Simulation summary

1. amorphous InGaZnO4, O atom (bonded to 1 In, 1 Ga and 2 Zn at 1.85 to 2.35 Å), defect-free quenched configuration #3: r2SCAN with semicore states (remark: such values missed their lab check; a learned potential made the glass) ¹⁷O quadrupole coupling C_Q (eQV_zz/h) -2.85 MHz
2. amorphous phase of In-Ga-Zn-O with 2:1:1 cation stoichiometry, O atom (bonded to 2 In, 1 Ga and 1 Zn; 2.52 Å from the defect) at an O vacancy holding one H (charge -1; as H on metal; the missing O was bonded to 2 In and 2 Zn; nearest metals Zn at 1.5 Å, Zn at 2.1 Å, In at 2.5 Å, In at 2.5 Å and In at 2.9 Å): HSE06 on r2SCAN geometries (remark: such values missed their lab check; a learned potential made the glass; it may ionize in a larger cell; metals trap two of the electrons, and in HSE06 such forms are almost never as stable as charge +1; includes a lasting rearrangement of the glass) ¹⁷O quadrupole coupling C_Q (eQV_zz/h) -3.08 MHz
3. amorphous In-Zn-O with In:Zn = 1:1, O atom (bonded to 3 Zn; 3.57 Å from the defect) at an O vacancy (charge 0; the missing O was bonded to 2 In and 1 Zn; nearest metals In at 1.7 Å, Zn at 1.7 Å, In at 1.8 Å, Zn at 3.4 Å and Zn at 3.5 Å): LAK on r2SCAN geometries (remark: such values missed their lab check; a learned potential made the glass) ¹⁷O quadrupole coupling C_Q (eQV_zz/h) 3.86 MHz
4. amorphous In-Ga-Zn oxide (In:Ga:Zn = 4:2:3), O atom (bonded to 2 In and 2 Ga; 3.03 Å from the defect) at an O vacancy holding one H (charge -1; as H on metal; the missing O was bonded to 2 In and 1 Ga; nearest metals Ga at 1.7 Å, In at 2.1 Å, Zn at 2.7 Å, In at 3.4 Å and Zn at 3.5 Å): DFT-r2SCAN (remark: such values missed their lab check; a learned potential made the glass; it may ionize in a larger cell; metals trap two of the electrons, and in HSE06 such forms are almost never as stable as charge +1; includes a lasting rearrangement of the glass) ¹⁷O quadrupole coupling C_Q (eQV_zz/h) 4.48 MHz, EFG asymmetry parameter η 0.39